First-principles data

At the WC level, CdCu2S2Se2Si (C2, #5) shows an electron band mass of 0.11 m_e.

According to PBEsol, Cd3Se2Te (I-4m2, #119) has an electron band mass of 0.04 m_e.